First-principles data

Q: What does r2SCAN+rVV10 give for LaAuSe2 (Pbcm, No. 57)?
A: The electron effective mass is 0.32 mₑ.

Q: What does HSE06 give for TiMo(PO4)3 (R3c, No. 161)?
A: The calculated minimum vertical gap between the valence and conduction bands is 1.86 eV.

Q: What does r2SCAN give for AgPt2Se3 (P-3m1, No. 164)?
A: The modulus of rigidity (G) is 22.2 GPa, the tensile modulus is 59.5 GPa, the Poisson's ratio (μ) is 0.34, the calculated density is 9.75 g/cm^3, the bulk modulus is 59.5 GPa and the universal elastic anisotropy index is 1.6.

Task: estimate the r2SCAN result for Ba2CrTaS6 (Fm-3m, No. 225).
Answer: valence-band separation Ev1 − Ev2 within the VBM spin channel 0.00 eV

Task: estimate the r2SCAN result for Ba3SrP2N6 (P-3m1, No. 164).
Answer: average Ba Bader charge 1.51 e, average Sr Bader charge 1.55 e, average P Bader charge 3.13 e and average N Bader charge -2.06 e

Task: estimate the r2SCAN result for Eu2Co2GeC (Immm, No. 71).
Answer: average Eu Bader charge 1.33 e, average Co Bader charge -0.29 e, average Ge Bader charge -0.73 e and average C Bader charge -1.35 e

Q: What does r2SCAN+rVV10 give for Tl2MnSnSe4 (I-42m, No. 121)?
A: The hull distance is 0.0 meV/atom, the crystal binding energy relative to isolated atoms is 3.41 eV atom⁻¹, the calculated density is 6.85 g/cm^3 and the ΔHf (incl. SOC) is -0.562 eV atom⁻¹.

Task: estimate the r2SCAN result for Ti4Ni15Cu (P4/mmm, No. 123).
Answer: μ_0M_s 0.089 T and degree of spin polarisation at the Fermi energy -52 %

Q: What does r2SCAN give for Zr5Sn3N (P6_3/mcm, No. 193)?
A: The average Zr Bader charge is 1.32 e, the average Sn Bader charge is -1.58 e and the average N Bader charge is -1.84 e.

Task: estimate the r2SCAN result for ScHfRuCu (P4mm, No. 99).
Answer: C11 251 GPa, C12 95.2 GPa, C13 90.3 GPa, C33 194 GPa, C44 59.4 GPa and C66 64.2 GPa

Task: estimate the r2SCAN+U result for CrTiO3(OH) (Pmc21).
Answer: mean Cr Bader volume 7.6 Å3, mean Ti Bader volume 7.0 Å3, mean O Bader volume 12.8 Å3 and mean H Bader volume 1.9 Å3

Task: estimate the HSE06 result for Rb4Mg2PbSn (Amm2, No. 38).
Answer: calculated band-gap energy 0.24 eV

Q: What does r2SCAN give for LiInP2O7 (P2_1, No. 4)?
A: The C44 is 49.0 GPa, the C55 is 35.1 GPa, the C66 is 55.3 GPa, the C15 is -25.6 GPa, the C25 is -23.3 GPa and the C35 is -20.6 GPa.

Q: What does r2SCAN+rVV10 give for RbBeInCl4 (P2_1/m, No. 11)?
A: The energy offset between the first and second valence bands is 0.00 eV.

Q: What does r2SCAN+rVV10 shifted to the HSE06 gap give for Rb2KAlAs2 (Ibam, No. 72)?
A: The refractive index in the long-wavelength limit is 2.48, the clamped-ion dielectric permittivity ε(∞) is 6.15, the real part of the complex refractive index at 589 nm is 2.94, the birefringence in the long-wavelength limit is 0.064, the Δn at 589 nm is 0.093 and the absorption threshold for vertical transitions at α = 1 μm⁻¹ is 1.80 eV.

Q: What does r2SCAN give for La6AuGe2 (Immm, No. 71)?
A: The number of electrons in occupied 4s states per Ge atom is 1.3, the DOS-weighted average of E − EF over occupied Ge 4s states is -8.08 eV, the number of electrons in occupied 4p states per Ge atom is 2.8 and the DOS-weighted average of E − EF over occupied Ge 4p states is -2.03 eV.